Relaxed structures from a DFT study of these cases:
- an As vacancy with added F near the interface of Al2O3 on cation-terminated In0.5Ga0.5As(001)
- an As vacancy near the interface of Al2O3 on cation-terminated In0.5Ga0.5As(001)

They can include metastable forms and reference structures, such as a clean host or a free molecule. Learned potentials proposed many of the starting structures, and made any amorphous part.

A periodic cell (Al58As47FGa28H2In28O98, charge -1, net moment 1 μB), relaxed in r2SCAN:
262
Lattice="11.849 0 0 0 11.7451 0 0.4268 0.5867 31.418" pbc="T T T"
In 0.456 0.15 0.047
In 6.58 5.548 -0.003
Ga 9.13 3.156 0.083
O 7.892 10.628 0.13
Ga 2.66 3.426 0.333
In 11.407 6.611 0.298
In 6.146 0.085 0.467
Ga 2.889 9.188 0.852
Ga 8.956 9.29 0.896
As 4.277 4.914 1.584
As 7.621 1.88 1.659
As 10.217 4.742 1.697
As 1.643 1.712 1.835
As 7.46 7.548 1.771
As 1.49 7.531 1.867
As 10.521 10.837 1.893
As 4.398 10.665 2.005
In 5.853 3.373 3.03
Ga 8.968 0.408 3.234
In 11.861 3.254 3.156
Ga 8.816 6.15 3.247
Ga 2.981 6.113 3.276
In 5.972 9.021 3.331
In 11.88 9.179 3.344
Ga 2.975 0.388 3.398
As 4.431 1.856 4.718
As 10.263 1.869 4.744
As 1.594 4.667 4.736
As 7.475 4.67 4.702
As 10.25 7.621 4.708
As 7.592 10.602 4.685
As 4.28 7.643 4.77
As 1.66 10.589 4.824
In 5.982 0.306 6.167
In 11.85 0.343 6.189
Ga 2.994 3.235 6.189
Ga 8.87 3.265 6.204
In 5.928 6.172 6.186
In 11.857 6.172 6.189
Ga 8.908 9.112 6.169
Ga 2.991 9.115 6.272
As 1.634 1.77 7.681
As 7.549 1.766 7.691
As 4.342 4.696 7.67
As 10.252 4.711 7.681
As 1.606 7.63 7.697
As 7.537 7.648 7.663
As 4.38 10.596 7.688
As 10.272 10.575 7.653
Ga 2.991 0.29 9.149
Ga 8.926 0.288 9.132
In 5.936 3.232 9.143
In 11.867 3.235 9.138
Ga 2.978 6.142 9.129
Ga 8.896 6.176 9.136
In 11.848 9.111 9.145
In 5.934 9.09 9.157
As 10.3 1.743 10.627
As 4.341 1.773 10.635
As 1.62 4.7 10.626
As 7.522 4.716 10.62
As 4.345 7.566 10.617
As 10.302 7.588 10.622
As 1.614 10.562 10.621
As 7.556 10.56 10.598
Ga 8.92 3.251 12.033
Ga 2.916 8.983 12.041
Ga 8.91 9.057 12.027
In 5.994 0.323 12.059
In 11.926 0.312 12.132
Ga 2.986 3.251 12.097
In 5.92 6.126 12.162
In 11.921 6.159 12.152
As 4.321 10.5 13.349
As 7.58 1.826 13.533
As 10.305 10.486 13.47
As 1.645 1.849 13.648
As 10.277 4.674 13.566
As 7.602 7.582 13.55
As 4.295 4.662 13.668
As 1.634 7.589 13.702
In 5.936 9.126 14.828
Ga 2.991 11.892 14.837
Ga 8.985 12.016 14.844
In 11.665 3.099 15.113
In 5.961 3.234 15.09
Ga 9.013 6.17 15.102
In 11.664 8.932 15.097
Ga 2.972 6.069 15.26
As 7.572 10.605 16.18
As 4.668 1.248 16.283
As 1.542 10.558 16.273
As 4.54 7.609 16.388
As 10.303 1.443 16.574
As 7.673 4.562 16.559
F 0.276 4.355 16.731
As 10.407 7.354 16.772
Ga 2.894 8.968 17.522
Ga 8.827 9.038 17.497
In 1.845 5.575 17.75
In 6.449 6.493 17.778
Ga 8.923 2.857 18.011
In 0.425 0.364 18.058
O 1.559 7.71 18.113
In 6.452 11.952 18.102
Ga 3.484 1.891 18.166
O 7.376 8.215 18.434
O 1.678 2.02 18.576
O 7.905 1.513 18.94
O 4.438 3.254 18.993
H 9.697 3.711 19.04
O 3.21 9.975 18.956
O 8.764 10.228 19.089
O 3.461 5.944 19.416
O 4.113 0.815 19.618
O 0.95 4.656 19.576
Al 0.878 8.24 19.608
O 5.907 10.51 19.711
Al 4.702 4.771 19.766
O 6.131 5.83 19.779
O 11.315 9.245 19.777
Al 7.283 9.373 19.78
Al 1.252 2.966 20.008
O 11.71 11.694 20.008
Al 10.187 10.676 20.121
Al 4.121 10.836 20.102
O 11.832 7.047 20.606
Al 4.449 2.262 20.711
O 11.56 2.536 20.747
Al 8.057 1.472 20.755
O 2.252 8.273 20.784
O 6.321 2.176 20.936
Al 3.17 6.809 20.906
O 9.636 0.549 21.101
O 2.666 2.943 21.098
Al 0.53 5.495 21.072
O 7.201 8.266 21.206
Al 6.255 6.729 21.334
O 4.833 4.035 21.394
Al 10.924 8.414 21.417
O 8.611 3.116 21.48
O 9.545 9.657 21.475
Al 11.492 0.872 21.626
O 3.258 10.589 21.737
Al 10.359 3.291 21.868
Al 6.789 3.688 21.922
O 2.18 5.65 21.871
O 4.595 6.947 21.91
O 7.42 11.911 21.929
O 11.021 4.931 22.091
O 4.378 1.119 22.198
O 6.994 5.458 22.333
Al 2.176 9.235 22.3
O 1.321 0.926 22.367
Al 3.097 4.119 22.429
O 9.854 7.426 22.468
Al 8.455 8.61 22.539
O 0.359 9.115 22.477
Al 6.062 1.06 22.636
Al 9.043 11.482 22.8
Al 2.909 12.024 22.845
O 10.912 11.475 23.032
O 11.083 2.328 23.175
O 6.579 2.698 23.367
Al 10.356 6.02 23.389
O 2.876 8.108 23.526
O 1.646 3.781 23.587
O 4.191 4.792 23.675
O 8.567 9.99 23.722
Al 1.133 2.072 23.764
Al 3.821 6.591 23.79
O 7.602 7.708 23.849
Al 11.882 10.277 23.807
O 8.897 1.193 23.919
Al 7.381 5.992 24.006
O 1.877 10.395 23.983
O 9.036 5.173 24.166
O 2.859 1.314 24.337
O 6.248 0.456 24.382
O 11.786 6.37 24.384
Al 7.398 1.781 24.607
Al 1.217 5.129 24.72
O 5.273 6.832 24.738
Al 10.382 1.681 24.852
Al 2.446 9.006 25.003
Al 8.193 8.948 25.134
O 12.155 1.448 25.188
Al 5.1 4.716 25.222
O 6.872 4.82 25.211
O 2.658 5.982 25.224
O 11.072 9.577 25.202
O 6.382 9.555 25.403
O 9.505 7.586 25.545
O 10.316 3.366 25.719
Al 8.621 4.149 25.662
Al 11.439 7.789 25.666
Al 3.747 1.501 25.87
O 4.687 3.067 25.933
Al 5.42 8.171 25.908
Al 6.116 11.233 25.862
O 7.895 2.544 26.056
O 1.289 8.341 26.128
O 3.753 8.808 26.14
O 9.8 0.499 26.23
O 1.084 4.327 26.294
O 4.612 11.834 26.523
O 8.631 9.719 26.706
Al 10.33 10.515 26.689
Al 0.789 1.065 26.815
O 4.587 5.388 26.892
Al 2.668 5.139 27.015
O 11.199 6.606 27.032
O 12.139 11.19 27.037
O 2.44 1.524 27.101
Al 11.462 3.687 27.073
Al 9.432 6.677 27.051
O 6.64 7.482 27.053
O 8.826 5.044 27.197
O 6.987 12.074 27.192
Al 8.523 1.257 27.335
Al 2.634 8.144 27.538
Al 4.92 3.685 27.71
O 11.597 2.086 27.828
O 1.956 6.499 27.951
Al 7.663 8.846 28.046
Al 5.676 6.344 28.112
O 3.162 3.843 28.187
O 10.856 9.471 28.209
O 4.216 7.611 28.315
O 6.37 4.608 28.403
Al 12.151 6.24 28.45
O 6.083 9.718 28.432
Al 5.453 12.13 28.357
O 4.953 2.116 28.45
O 8.947 2.645 28.464
O 8.905 7.477 28.462
O 1.993 9.558 28.644
Al 0.391 10.45 28.61
Al 3.118 1.989 28.747
Al 8.126 4.195 28.654
O 11.799 4.52 28.666
O 9.27 12.037 28.792
O 3.748 11.924 29.132
Al 10.56 1.465 29.186
Al 5.208 8.568 29.42
Al 10.018 8.497 29.474
O 8.46 9.515 29.521
O 6.19 7.112 29.721
O 11.473 7.22 29.682
Al 3.046 10.496 29.746
O 11.77 11.811 29.689
Al 8.107 11.176 29.793
O 6.552 12.052 29.824
O 1.754 2.165 29.892
Al 0.671 3.565 30.022
O 8.524 4.713 30.297
O 10.938 2.685 30.558
O 4.173 9.378 30.57
H 4.104 3.343 30.759
O 1.479 4.703 31.073
O 10.435 8.816 31.207
O 2.135 10.805 31.216

A periodic cell (Al58As47FGa28H2In28O98, charge -1, net moment 1 μB), relaxed in r2SCAN:
262
Lattice="11.849 0 0 0 11.7451 0 0.4268 0.5867 31.418" pbc="T T T"
In 6.596 5.545 0
In 0.458 0.146 0.051
Ga 9.136 3.154 0.084
O 7.889 10.629 0.138
Ga 2.667 3.424 0.323
In 11.413 6.614 0.302
In 6.145 0.092 0.465
Ga 2.894 9.191 0.859
Ga 8.959 9.294 0.896
As 4.28 4.923 1.559
As 7.623 1.886 1.65
As 10.219 4.745 1.69
As 1.651 1.713 1.828
As 7.463 7.551 1.76
As 1.494 7.534 1.862
As 10.524 10.845 1.884
As 4.4 10.675 2.002
In 5.857 3.387 3.004
In 11.87 3.26 3.132
Ga 8.973 0.418 3.216
Ga 8.819 6.156 3.232
Ga 2.988 6.118 3.252
In 5.978 9.027 3.312
In 11.887 9.188 3.327
Ga 2.981 0.398 3.39
As 4.439 1.873 4.693
As 10.27 1.882 4.717
As 1.604 4.676 4.702
As 7.477 4.678 4.68
As 4.283 7.647 4.74
As 10.256 7.63 4.683
As 7.6 10.611 4.654
As 1.664 10.597 4.806
In 5.997 0.322 6.124
In 11.871 6.18 6.146
Ga 8.917 9.127 6.133
In 11.853 0.358 6.157
Ga 3.002 3.255 6.154
Ga 8.879 3.277 6.171
In 5.93 6.183 6.155
Ga 2.999 9.119 6.239
As 1.638 1.797 7.632
As 4.347 4.71 7.641
As 10.267 4.727 7.636
As 7.541 7.669 7.614
As 4.397 10.605 7.632
As 10.273 10.594 7.618
As 7.564 1.775 7.651
As 1.613 7.634 7.659
Ga 3.009 0.314 9.06
Ga 8.931 0.304 9.101
In 5.951 3.242 9.091
In 11.87 3.249 9.099
Ga 2.984 6.158 9.094
Ga 8.91 6.203 9.069
In 5.956 9.119 9.111
In 11.849 9.117 9.086
As 7.558 4.729 10.537
As 1.623 10.604 10.51
As 4.376 1.746 10.557
As 10.302 1.759 10.593
As 1.622 4.712 10.585
As 4.362 7.602 10.558
As 10.274 7.633 10.568
As 7.563 10.584 10.577
Ga 2.952 9.092 11.921
Ga 3.007 3.212 11.981
Ga 8.916 3.269 11.994
Ga 8.908 9.094 12.022
In 6.007 0.334 12.055
In 11.92 0.285 12.059
In 5.99 6.169 12.05
In 11.886 6.19 12.061
As 4.344 10.507 13.351
As 1.697 1.775 13.523
As 7.58 1.863 13.517
As 4.398 4.617 13.461
As 10.255 4.72 13.503
As 7.592 7.611 13.536
As 1.571 7.763 13.488
As 10.309 10.523 13.475
Ga 2.947 6.132 14.689
Ga 9.024 0.357 14.848
Ga 3.001 11.882 14.843
In 11.855 3.215 14.897
In 5.889 9.08 14.873
F 1.472 4.9 14.976
In 5.949 3.258 15.085
Ga 8.993 6.19 15.073
In 11.675 8.979 15.117
As 7.572 10.65 16.168
As 4.638 1.296 16.297
As 4.367 7.453 16.306
As 1.554 10.58 16.321
As 10.406 1.663 16.521
As 7.649 4.599 16.55
As 10.395 7.354 16.742
Ga 2.854 8.908 17.546
Ga 8.787 9.029 17.474
In 6.354 6.495 17.768
In 1.875 5.453 17.892
Ga 8.913 2.916 18.027
In 0.384 0.425 18.057
In 6.439 11.983 18.117
Ga 3.454 1.941 18.193
O 1.534 7.715 18.158
O 7.281 8.243 18.379
O 1.66 2.02 18.658
O 7.944 1.525 18.932
O 3.424 9.867 18.926
O 4.455 3.253 19.038
H 9.663 3.789 19.059
O 8.774 10.172 19.084
O 3.478 5.952 19.514
O 4.107 0.811 19.613
Al 0.858 8.189 19.659
O 0.901 4.607 19.781
Al 4.709 4.77 19.819
O 6.141 5.829 19.786
O 11.298 9.198 19.821
Al 7.272 9.364 19.771
O 5.963 10.57 19.752
O 11.701 11.654 19.992
Al 1.242 2.934 20.121
Al 10.182 10.631 20.127
Al 4.154 10.832 20.108
Al 4.467 2.247 20.729
O 11.838 7.027 20.704
Al 8.071 1.458 20.764
O 11.527 2.477 20.796
O 2.248 8.28 20.815
O 6.338 2.158 20.938
Al 3.181 6.829 20.977
O 9.635 0.512 21.101
O 2.693 2.92 21.159
Al 0.538 5.492 21.222
O 7.21 8.254 21.195
Al 6.268 6.718 21.35
O 4.862 4.018 21.433
O 8.62 3.095 21.505
Al 10.919 8.404 21.472
O 9.536 9.652 21.505
Al 11.48 0.822 21.622
O 3.249 10.592 21.731
Al 10.359 3.272 21.921
Al 6.797 3.673 21.94
O 7.431 11.901 21.948
O 2.213 5.674 21.98
O 4.622 6.952 21.959
O 4.397 1.093 22.203
O 11.002 4.912 22.185
Al 2.174 9.242 22.327
O 1.31 0.911 22.373
O 7.003 5.446 22.351
Al 3.112 4.104 22.477
O 9.839 7.423 22.511
O 0.358 9.113 22.517
Al 8.441 8.603 22.555
Al 6.075 1.039 22.652
Al 9.044 11.459 22.811
Al 2.911 12.028 22.843
O 10.912 11.461 23.043
O 11.083 2.326 23.232
O 6.586 2.677 23.381
Al 10.328 6.024 23.45
O 2.888 8.111 23.547
O 1.638 3.769 23.609
O 4.203 4.773 23.712
O 8.559 9.979 23.744
Al 1.112 2.059 23.777
Al 3.818 6.576 23.809
Al 11.887 10.279 23.839
O 8.903 1.172 23.939
O 7.583 7.701 23.863
Al 7.347 5.986 24.037
O 1.884 10.393 24.006
O 9.01 5.173 24.212
O 2.859 1.314 24.337
O 11.784 6.372 24.412
O 6.251 12.185 24.398
Al 7.404 1.761 24.622
Al 1.212 5.123 24.738
O 5.275 6.815 24.76
Al 10.38 1.67 24.879
Al 2.452 9.002 25.024
Al 8.187 8.937 25.15
O 12.155 1.42 25.21
O 6.859 4.801 25.241
O 2.656 5.971 25.243
O 11.069 9.575 25.227
Al 5.093 4.697 25.254
O 6.377 9.543 25.422
O 9.502 7.577 25.554
O 10.307 3.354 25.747
Al 8.607 4.137 25.686
Al 11.441 7.788 25.687
Al 3.74 1.49 25.877
Al 5.418 8.158 25.924
Al 6.111 11.22 25.877
O 4.679 3.052 25.96
O 7.889 2.527 26.074
O 1.291 8.337 26.146
O 3.755 8.796 26.165
O 1.079 4.318 26.312
O 9.796 12.234 26.254
O 4.607 11.825 26.534
O 8.626 9.706 26.724
Al 10.324 10.506 26.71
Al 0.787 1.051 26.837
O 4.579 5.376 26.917
Al 2.662 5.127 27.032
O 11.194 6.603 27.048
O 2.438 1.513 27.113
Al 11.458 3.675 27.089
Al 9.427 6.666 27.063
O 6.636 7.468 27.069
O 12.137 11.177 27.059
O 8.818 5.035 27.217
O 6.982 12.06 27.208
Al 8.516 1.245 27.352
Al 2.631 8.132 27.557
Al 4.912 3.673 27.735
O 11.595 2.076 27.848
O 1.951 6.488 27.967
Al 5.671 6.333 28.13
Al 7.658 8.832 28.061
O 3.153 3.829 28.206
O 10.85 9.461 28.225
O 4.211 7.596 28.34
O 6.364 4.596 28.426
O 6.08 9.707 28.445
Al 5.446 12.12 28.366
O 4.95 2.105 28.474
O 8.938 2.632 28.485
Al 12.145 6.23 28.462
O 8.902 7.467 28.475
Al 12.235 10.436 28.63
Al 8.12 4.185 28.668
O 11.791 4.512 28.679
O 1.987 9.542 28.663
Al 3.115 1.975 28.759
O 9.265 12.024 28.806
O 3.742 11.911 29.138
Al 10.554 1.453 29.2
Al 5.207 8.559 29.435
Al 10.013 8.486 29.486
O 8.453 9.501 29.54
O 6.194 7.106 29.733
O 11.467 7.21 29.693
O 11.764 11.801 29.705
Al 3.044 10.484 29.755
Al 8.099 11.163 29.802
O 6.545 12.039 29.832
O 1.751 2.153 29.903
Al 0.67 3.555 30.028
O 8.529 4.714 30.304
O 10.938 2.677 30.569
O 4.175 9.374 30.582
H 4.111 3.333 30.756
O 1.481 4.696 31.073
O 10.444 8.819 31.214
O 2.135 10.801 31.224

A periodic cell (Al58As47FGa28H2In28O98, charge -2), relaxed in r2SCAN:
262
Lattice="11.849 0 0 0 11.7451 0 0.4268 0.5867 31.418" pbc="T T T"
In 6.525 5.648 0.026
In 0.468 0.146 0.057
Ga 9.101 3.162 0.103
O 7.865 10.605 0.128
Ga 2.662 3.355 0.263
In 11.442 6.61 0.274
In 6.136 0.086 0.462
Ga 2.905 9.204 0.848
Ga 8.973 9.291 0.849
As 4.376 4.784 1.532
As 7.643 1.847 1.658
As 10.245 4.741 1.671
As 1.663 1.709 1.834
As 1.541 7.513 1.831
As 7.518 7.501 1.753
As 10.538 10.812 1.879
As 4.411 10.666 2.006
In 5.913 3.301 3.098
Ga 9.01 0.397 3.236
In 11.881 3.254 3.156
Ga 3.087 6.13 3.209
Ga 8.868 6.112 3.261
In 5.983 9.001 3.305
In 0.065 9.153 3.332
Ga 2.99 0.384 3.408
As 1.663 4.696 4.65
As 7.613 10.588 4.638
As 4.441 1.837 4.73
As 10.282 1.874 4.733
As 7.5 4.673 4.708
As 10.276 7.614 4.687
As 4.312 7.636 4.752
As 1.663 10.59 4.807
In 6.01 0.287 6.173
In 11.865 0.351 6.202
Ga 3.013 3.268 6.172
Ga 8.892 3.268 6.217
In 5.945 6.173 6.207
In 11.91 6.177 6.166
Ga 8.931 9.118 6.156
Ga 2.995 9.124 6.266
As 1.637 1.827 7.635
As 10.282 4.731 7.646
As 7.547 7.68 7.631
As 10.269 10.59 7.634
As 7.55 1.785 7.679
As 4.346 4.71 7.667
As 1.608 7.658 7.687
As 4.379 10.609 7.667
Ga 8.927 0.312 9.139
Ga 2.989 0.356 9.117
Ga 2.972 6.164 9.139
Ga 8.905 6.204 9.115
In 5.943 3.257 9.176
In 11.875 3.265 9.152
In 5.943 9.114 9.153
In 11.849 9.151 9.164
As 4.326 1.799 10.629
As 10.292 1.777 10.608
As 1.609 4.733 10.624
As 7.537 4.766 10.607
As 4.342 7.611 10.582
As 10.276 7.624 10.597
As 7.541 10.6 10.584
As 1.577 10.696 10.573
Ga 2.909 9.117 11.931
Ga 8.881 9.09 12.034
In 5.98 0.354 12.085
Ga 2.943 3.254 12.136
Ga 8.943 3.298 12.054
In 11.904 0.414 12.202
In 5.895 6.162 12.167
In 11.868 6.184 12.152
As 4.301 10.538 13.35
As 7.565 1.883 13.52
As 1.601 7.761 13.504
As 10.232 10.565 13.466
As 10.324 4.648 13.613
As 4.234 4.734 13.631
As 7.546 7.652 13.554
As 1.533 1.985 13.74
Ga 2.935 11.984 14.784
Ga 8.934 0.335 14.908
In 5.906 9.198 14.918
Ga 8.968 6.157 15.029
In 11.669 9.018 15.018
In 5.882 3.266 15.055
Ga 2.786 6.231 15.116
In 11.806 3.51 15.596
As 4.623 1.268 16.244
As 1.575 10.549 16.242
As 7.474 10.734 16.309
As 4.492 7.575 16.352
As 7.645 4.543 16.523
As 10.346 1.491 16.559
As 10.385 7.399 16.645
F 2.936 4.127 17.155
In 1.212 5.58 17.317
Ga 2.868 8.903 17.527
Ga 8.788 9.061 17.454
Ga 3.369 2.445 17.815
In 6.393 6.451 17.758
In 0.473 0.345 18.035
Ga 8.873 2.774 18.008
O 1.523 7.647 18.1
In 6.164 12.037 18.293
O 7.409 8.133 18.397
O 1.716 1.996 18.574
O 7.848 1.466 18.966
O 4.575 3.168 19.026
H 9.591 3.685 19.04
O 3.084 9.923 18.987
O 8.778 10.14 19.113
O 3.557 5.94 19.439
O 0.883 4.626 19.54
O 4.37 0.671 19.595
Al 0.911 8.202 19.613
Al 7.289 9.272 19.749
O 5.858 10.29 19.736
Al 4.733 4.737 19.757
O 6.201 5.763 19.787
O 11.344 9.21 19.799
Al 1.256 2.96 19.977
O 11.716 11.66 19.985
Al 10.2 10.626 20.105
Al 4.111 10.726 20.096
Al 4.472 2.172 20.626
O 11.846 7.026 20.628
Al 8.07 1.448 20.764
O 11.58 2.493 20.764
O 2.269 8.221 20.813
Al 3.209 6.763 20.888
O 6.34 2.14 20.978
O 2.686 2.908 21.049
Al 0.551 5.464 21.04
O 9.649 0.519 21.103
O 7.254 8.194 21.205
Al 6.275 6.681 21.324
O 4.854 4.001 21.399
Al 10.947 8.389 21.427
O 8.626 3.088 21.501
O 9.581 9.646 21.508
Al 11.512 0.821 21.582
O 3.247 10.563 21.753
Al 10.376 3.262 21.865
Al 6.774 3.669 21.924
O 2.202 5.609 21.862
O 4.62 6.933 21.942
O 7.431 11.893 21.954
O 11.04 4.904 22.087
O 4.368 1.123 22.207
Al 2.185 9.198 22.304
O 1.319 0.904 22.374
Al 3.144 4.076 22.385
O 7.01 5.431 22.356
O 9.87 7.405 22.491
Al 8.472 8.586 22.539
O 0.372 9.091 22.502
Al 6.061 1.062 22.623
Al 9.061 11.457 22.79
Al 2.916 12.016 22.837
O 10.931 11.474 23.044
O 11.085 2.354 23.22
O 6.585 2.698 23.389
Al 10.378 5.983 23.375
O 2.887 8.09 23.546
O 1.678 3.751 23.579
O 4.2 4.775 23.67
Al 3.848 6.575 23.736
O 8.576 9.974 23.729
Al 1.116 2.061 23.753
Al 11.896 10.268 23.81
O 8.909 1.163 23.941
O 7.604 7.697 23.87
Al 7.41 5.975 24.008
O 1.877 10.375 24.02
O 9.057 5.171 24.204
O 6.243 0.457 24.397
O 2.852 1.284 24.35
O 11.793 6.349 24.391
Al 7.41 1.769 24.602
Al 1.237 5.103 24.69
O 5.262 6.813 24.75
Al 10.383 1.685 24.856
Al 2.448 8.984 25.012
Al 8.198 8.945 25.132
O 12.154 1.463 25.208
Al 5.096 4.736 25.215
O 6.876 4.832 25.237
O 2.666 5.956 25.227
O 11.077 9.573 25.212
O 6.382 9.557 25.421
O 9.501 7.594 25.569
Al 8.605 4.149 25.694
Al 11.436 7.773 25.656
O 10.292 3.36 25.765
Al 3.744 1.504 25.864
O 4.67 3.081 25.946
Al 5.421 8.163 25.887
Al 6.121 11.241 25.872
O 7.882 2.536 26.067
O 1.288 8.325 26.145
O 3.755 8.793 26.163
O 9.802 0.512 26.271
O 1.077 4.321 26.287
O 4.622 11.851 26.551
O 8.63 9.723 26.712
Al 10.333 10.518 26.677
Al 0.788 1.072 26.821
O 4.575 5.398 26.902
Al 2.658 5.139 26.987
O 11.189 6.591 27.031
O 12.144 11.196 27.047
O 2.44 1.526 27.111
Al 11.466 3.684 27.072
Al 9.424 6.671 27.058
O 6.614 7.492 27.079
O 8.788 5.052 27.243
O 6.992 12.073 27.221
Al 8.512 1.289 27.358
Al 2.63 8.137 27.543
Al 4.895 3.7 27.708
O 11.594 2.09 27.857
O 1.959 6.491 27.953
Al 7.667 8.852 28.041
Al 5.636 6.357 28.118
O 3.139 3.851 28.191
O 10.86 9.476 28.208
Al 12.154 6.236 28.433
O 4.2 7.611 28.363
Al 5.445 12.158 28.351
O 4.947 2.139 28.466
O 8.867 2.685 28.53
O 6.319 4.636 28.45
O 8.901 7.474 28.475
O 6.103 9.726 28.46
Al 0.394 10.45 28.61
Al 3.11 2.002 28.747
Al 8.06 4.237 28.707
O 11.788 4.523 28.668
O 1.993 9.559 28.657
O 9.258 12.073 28.829
O 3.742 11.942 29.143
Al 10.575 1.452 29.212
Al 5.209 8.587 29.424
Al 10.028 8.498 29.46
O 8.475 9.522 29.521
O 6.182 7.123 29.748
O 11.475 7.209 29.671
Al 3.048 10.507 29.744
O 11.773 11.807 29.706
Al 8.084 11.178 29.782
O 6.534 12.063 29.831
O 1.747 2.171 29.907
Al 0.658 3.571 30.015
O 8.344 4.769 30.424
O 10.913 2.711 30.562
O 4.187 9.404 30.575
H 4.123 3.293 30.702
O 1.496 4.697 31.061
O 10.466 8.818 31.188
O 2.141 10.809 31.22
